Formula & Space group & Method & Volume [A^3/atom] \\
\hline
Cu3Au-type Pt$_3$Cd & - & DFT (LDA) & 15.5 \\
Mg1 Pb2 S4 Sn1 & P2/m, monoclinic & vdW-DF3-opt1 & 23.4 \\